The (100) surface of Mg6SiGe2 (Immm) (4.5 Å film) was studied in PBE, where its ionization energy equals 3.76 eV.
SnSiGeC (Pmm2) was studied in PBE (remark: doubtful: the cell and its end members may not have kept one structure), where its ΔE_mix vs. P-4m2 SnSiGe2 and P-4m2 SnSiC2 equals 211.8 meV per atom.